First-principles data

| Compound | System | Functional | Remark | Core-level Zr 3d5/2 binding energy (from the vacuum level of the adsorbate-free surface, calibrated to one measured line) [eV] |
|---|---|---|---|---|
| bare monoclinic-phase ZrO2 (-111) substrate | surface Zr atom (bonded to 6 O and H; 1.1 Å below the adsorbate-free surface's top heavy atom) beside intact adsorbed SiH2(NEt2)2, adsorbed at a surface density of 0.75 × 10¹⁴ per cm² | r2SCAN ΔSCF on r2SCAN+rVV10 geometries | its lab check passed, but had no case like this; its calibration, in a metal, may not carry over; less sure for a transition metal in a compound | 186.79 |